compound & functional & shortest distance across the interface [angstrom] & interface dipole [eV] \\
\hline
RuO$_{2}$(100) [P4$_{2}$/mnm] on top of Ba$_{2}$ZnN$_{2}$(001) [I4/mmm] & r2SCAN+rVV10 & 2.54 & 4.07 \\